Fe4GeSi3 (R3, no. 146), +1% isotropic strain within the (0001) plane
functional: PET-OMat-S (machine-learned potential)
energy relative to the unstrained cell: 2.834 meV/atom
mean in-plane stress, positive in tension: 3.943 GPa

Li2AgCl3 (Immm, no. 71), +2.4% isotropic strain within the (100) plane
functional: DFT (PBEsol)
longest distance from Li to its first shell of neighbours: 2.686 Å
strain normal to the (100) plane: -2.201 %